Simulation summary

orthorhombic beryllium zirconium nitride (Be$_{4}$ZrN$_{4}$) (Cmcm) | a search for surface states (r2SCAN) | calculated energy depth to which empty surface states extend into the bandgap 0.00 eV | calculated band gap narrowing due to occupied surface states 0.04 eV | calculated part of the energy gap E$_{g}$ taken up by surface states 0.04 eV
triclinic barium pyroarsenate (P$\bar{1}$) | a search for surface states (r2SCAN) | calculated energy depth to which empty surface states extend into the bandgap 0.01 eV | calculated band gap narrowing due to occupied surface states 0.21 eV | calculated part of the energy gap E$_{g}$ taken up by surface states 0.23 eV